With HSE06-D3(BJ)//r²SCAN+rVV10 with a ωB97M-V cluster correction, we obtain for the etch step (*Si)(*SiH)2Si• + SF6(g) → (*Si)(*SiH)2SiF + SF5(g) (the dangling bond taking F from SF6) on H-terminated Si(110) (one H per surface Si atom) (1.25 nm² supercell) (remark: r2SCAN+rVV10 missed its lab check on barriers; semilocal DFT tends to lower or remove radicals' barriers) an E_a (from the adsorbed state) of 0.66 eV, a transition-state energy relative to the separated reactants of 0.50 eV, an E_a,rev (from adsorbed products) of 2.17 eV and an overall activation energy (maximum energy rise from any state to any later state, desorption included) of 0.66 eV.